Computed values

Q: What does DFT (r2SCAN) give for NiV3O9 (P-1)?
A: The rigidity modulus is 30 GPa and the E-modulus is 74 GPa.

Task: estimate the DFT (r2SCAN) result for La3AcSi4O13 (P-1).
Answer: rigidity modulus 41 GPa and E-modulus 106 GPa

Task: estimate the DFT (r2SCAN) result for ordered Mg$_{0.75}$Zn$_{0.25}$O (Cmmm).
Answer: rigidity modulus 118 GPa and E-modulus 288 GPa

Q: What does DFT (r2SCAN) give for Al$_{2}$N (R3m)?
A: The rigidity modulus is 63 GPa and the E-modulus is 163 GPa.

Q: What does DFT (r2SCAN) give for Sr$_{2}$RuO$_{5}$ (Pnma)?
A: The rigidity modulus is 50 GPa and the E-modulus is 129 GPa.

Task: estimate the r2SCAN+rVV10 result for LaAcO$_{2}$S (P3m1).
Answer: rigidity modulus 50 GPa and E-modulus 130 GPa

Task: estimate the r2SCAN+rVV10 result for In2Nb3HS6 (P-3c1).
Answer: rigidity modulus 22 GPa and E-modulus 54 GPa

Q: What does DFT (r2SCAN) give for Co$_{3}$Ni$_{8}$IrSb$_{12}$ (P$\bar{3}$1m)?
A: The rigidity modulus is 59 GPa and the E-modulus is 154 GPa.

Q: What does DFT (r2SCAN) give for K$_{4}$Mg$_{25}$ (I$\bar{4}$3m)?
A: The rigidity modulus is 11 GPa and the E-modulus is 29 GPa.

Task: estimate the r2SCAN+rVV10 result for Cs4Zr5O12 (P-3m1).
Answer: rigidity modulus 46 GPa and E-modulus 118 GPa

Q: What does DFT (r2SCAN) give for SrCa$_{2}$Al$_{6}$C$_{6}$ (Pnma)?
A: The rigidity modulus is 99 GPa and the E-modulus is 238 GPa.

Q: What does DFT (r2SCAN) give for thallium(I) tungstate (Tl$_{2}$WO$_{4}$) (C2)?
A: The rigidity modulus is 10 GPa and the E-modulus is 27 GPa.